Within r²SCAN+rVV10, a surface Ge atom (bonded to 3 Ge, and to Si of the adsorbate; 0.5 Å below the adsorbate-free surface's top heavy atom) beside reacted Si2Cl6 (split into Cl5Si2 (on Ge) and Cl (on Ge)) on clean Ge(100)-p(2×2) surface with asymmetric dimers (adsorbed at an areal density of 0.78/nm²) (remark: other products may be lower) is found to have a shortest bond length Ge-Ge of 2.45 Å, a longest bond length Ge-Ge of 2.52 Å and a bond length Ge-Si (to the adsorbate) of 2.36 Å.